tetragonal TaMoRu₃Co₃ (P-4m2) was studied in rVV10, where its D(E) averaged from about 0.2 eV below to about 0.2 eV above EF equals 0.932 states/eV per atom. TiRuPtAl (I-4m2) was studied in SOGGA11, where its D(E) averaged from about 0.2 eV below to about 0.2 eV above EF equals 0.268 states/eV per atom and its average Fermi velocity equals 6.288 10⁵ m/s. D022 VPt3 (I4/mmm) was studied in r2SCAN+rVV10, where its D(E) averaged from about 0.2 eV below to about 0.2 eV above EF equals 0.751 states/eV per atom, its average Fermi velocity equals 4.030 10⁵ m/s, its electron spin polarization in an energy window around EF equals 41.42 % and its maximum local spin moment equals 1.284 μB. Experimentally, VPt3 (phase not stated) has an ordered moment of 1 μB (for V, 1.7 K, atomically ordered). Within BEEF-vdW, rhombohedral tantalum(IV) sulfide (TaS₂) (R-3m) is found to have a D(E) averaged from about 0.2 eV below to about 0.2 eV above EF of 0.532 states/eV per atom. Within optB88-vdW, tetragonal ZrMoN₂ (P4/mmm) is found to have a D(E) averaged from about 0.2 eV below to about 0.2 eV above EF of 0.684 states/eV per atom. rhombohedral CdZn₃S₃Se (R3m) was studied in WC, where its D(E) averaged from about 0.2 eV below to about 0.2 eV above EF equals 0.164 states/eV per atom. Within DFT-PBEsol, B20 chromium monogermanide (P2₁3) is found to have a D(E) averaged from about 0.2 eV below to about 0.2 eV above EF of 0.977 states/eV per atom, an electron spin polarization in an energy window around EF of 28.12 % and a maximum local spin moment of 0.741 μB. Within DFT-PBEsol, La6CoSn2 (P-62m) is found to have a D(E) averaged from about 0.2 eV below to about 0.2 eV above EF of 1.266 states/eV per atom, an isotropic shear modulus μ (Hill approximation) of 17.54 GPa, a Young's modulus (Voigt–Reuss–Hill average) of 47.14 GPa, a C11 of 75.14 GPa, a C12 of 40.40 GPa and a C13 of 39.69 GPa. Within MS-PBEl, cubic HfCu₄Zn (F-43m) (-1.5% uniaxial strain along [110], other dimensions held) is found to have a D(E) averaged from about 0.2 eV below to about 0.2 eV above EF of 0.181 states/eV per atom. orthorhombic MoTlO₄ (Cmmm) was studied in DFT-PBEsol, where its D(E) averaged from about 0.2 eV below to about 0.2 eV above EF equals 0.230 states/eV per atom, its electron spin polarization in an energy window around EF equals 30.63 %, its isotropic shear modulus μ (Hill approximation) equals 50.57 GPa, its Young's modulus (Voigt–Reuss–Hill average) equals 134.8 GPa, its maximum local spin moment equals 0.675 μB and its polycrystalline Poisson's ratio ν (Hill average) equals 0.333. Within DFT-r2SCAN, A15 V3Ir (Pm-3n) (+1.2% biaxial strain in the (110) plane) (remark: doubtful) is found to have a D(E) averaged from about 0.2 eV below to about 0.2 eV above EF of 0.604 states/eV per atom. monoclinic V₂W₂Mo₃ (C2/m) (-1.5% biaxial strain in the (001) plane) was studied in DFT-r2SCAN (remark: doubtful: the average over energy may be far from the value at the Fermi level itself, and can even change the other way), where its D(E) averaged from about 0.2 eV below to about 0.2 eV above EF equals 0.485 states/eV per atom. Within r2SCAN+rVV10, orthorhombic NbCr₃C₄ (Fmm2) is found to have a D(E) averaged from about 0.2 eV below to about 0.2 eV above EF of 0.409 states/eV per atom. orthorhombic VRe (Imma) was studied in DFT-r2SCAN, where its D(E) averaged from about 0.2 eV below to about 0.2 eV above EF equals 0.490 states/eV per atom and its average Fermi velocity equals 5.891 10⁵ m/s. cubic RuPt₃ (Pm-3m) was studied in rSCAN, where its D(E) averaged from about 0.2 eV below to about 0.2 eV above EF equals 1.474 states/eV per atom and its average Fermi velocity equals 3.424 10⁵ m/s. tetragonal Ca₂IrO₄ (I4/mmm) was studied in LAK, where its D(E) averaged from about 0.2 eV below to about 0.2 eV above EF equals 0.499 states/eV per atom.